[r2SCAN meta-GGA] tetragonal LaAuAl₃ (I4mm, No. 107): σ_abs/V for a small spherical nanoparticle in water at λ = 400–700 nm = 14 μm²/μm³, σ_abs/V for a small spherical nanoparticle in water at λ = 700–1350 nm = 4.4 μm²/μm³
[r2SCAN meta-GGA] tetragonal Zr₅SnGe₂ (I4/mcm, No. 140): σ_abs/V for a small spherical nanoparticle in water at λ = 400–700 nm = 15 μm²/μm³, σ_abs/V for a small spherical nanoparticle in water at λ = 700–1350 nm = 6.8 μm²/μm³
[r2SCAN meta-GGA] monoclinic Li₄RhIn (P2₁/m, No. 11): σ_abs/V for a small spherical nanoparticle in water at λ = 400–700 nm = 24 μm²/μm³, σ_abs/V for a small spherical nanoparticle in water at λ = 700–1350 nm = 5.7 μm²/μm³
[r2SCAN meta-GGA] Zr2Ru5B2P (P4/mbm): σ_abs/V for a small spherical nanoparticle in water at λ = 400–700 nm = 7.5 μm²/μm³, σ_abs/V for a small spherical nanoparticle in water at λ = 700–1350 nm = 2.9 μm²/μm³
[r2SCAN meta-GGA] orthorhombic PrGeSi (Imma, No. 74): σ_abs/V for a small spherical nanoparticle in water at λ = 400–700 nm = 16 μm²/μm³, σ_abs/V for a small spherical nanoparticle in water at λ = 700–1350 nm = 4.3 μm²/μm³
[r2SCAN meta-GGA] monoclinic La₆Ru₂Zn (C2/m, No. 12): σ_abs/V for a small spherical nanoparticle in water at λ = 400–700 nm = 14 μm²/μm³, σ_abs/V for a small spherical nanoparticle in water at λ = 700–1350 nm = 4.5 μm²/μm³
[r2SCAN meta-GGA] cubic V₆CoAl (Pm3̄, No. 200): σ_abs/V for a small spherical nanoparticle in water at λ = 400–700 nm = 11 μm²/μm³, σ_abs/V for a small spherical nanoparticle in water at λ = 700–1350 nm = 2.6 μm²/μm³
[r2SCAN meta-GGA] tetragonal FeCo₃Ir₄ (I4/mmm, No. 139): σ_abs/V for a small spherical nanoparticle in water at λ = 400–700 nm = 8.0 μm²/μm³, σ_abs/V for a small spherical nanoparticle in water at λ = 700–1350 nm = 2.3 μm²/μm³
[r2SCAN+rVV10] rhombohedral Y₂RhTe (R3m, No. 160): σ_abs/V for a small spherical nanoparticle in water at λ = 400–700 nm = 13 μm²/μm³, σ_abs/V for a small spherical nanoparticle in water at λ = 700–1350 nm = 5.1 μm²/μm³
[r2SCAN meta-GGA] tetragonal Ni₅InSe (P4/mmm, No. 123): σ_abs/V for a small spherical nanoparticle in water at λ = 400–700 nm = 23 μm²/μm³, σ_abs/V for a small spherical nanoparticle in water at λ = 700–1350 nm = 3.9 μm²/μm³
[r2SCAN+rVV10] monoclinic Y₆SnP₂Te₃ (C2/m, No. 12): σ_abs/V for a small spherical nanoparticle in water at λ = 400–700 nm = 13 μm²/μm³, σ_abs/V for a small spherical nanoparticle in water at λ = 700–1350 nm = 9.6 μm²/μm³
[r2SCAN+U] trigonal AlCrAsO₆ (P3̄1c, No. 163): σ_abs/V for a small spherical nanoparticle in water at λ = 400–700 nm = 3.9 μm²/μm³, σ_abs/V for a small spherical nanoparticle in water at λ = 700–1350 nm = 13 μm²/μm³